Computed values

| Formula | Symmetry | System | Method | Remark | Result |
|---|---|---|---|---|---|
| Ba5Re3O15Cl | P63cm | O vacancy, site 12d at 0.13 0.39 0.94 | r2SCAN with HSE06 band edges | further charges may be stable | double donor level (2+/+) below E$_c$ 1.67 eV; donor level (+/0) below E$_c$ 0.99 eV |
| AgF$_4$NaZn | Imma, #74 | H$_\text{i}$ defect | r2SCAN with HSE06 band edges | - | donor level (+/0) below E$_c$ 0.92 eV |